Simulation summary

Calculations on Ta on the Hf site in m-hafnium(IV) oxide (net spin 1 μB at charge 0 and 2 μB at charge -1) with HSE06 yield a mass-weighted structural difference ΔQ = (Σ mi ΔR_i²)^½ between charge states 0 and -1 of 1.53 amu^½ Å and a maximum displacement of any atom between the q = 0 and q = -1 geometries of 0.11 Å.